gaseous WCl4(OiPr)2, name: tetrachlorodiisopropoxotungsten by ωB97M-V//ωB97X-D3(BJ) => W 5d share of the extra electron's orbital in the relaxed anion 66 %, Cl 3p share of the extra electron's orbital in the relaxed anion 30 %, root-mean-square radius of the extra electron's orbital in the relaxed anion 1.8 Å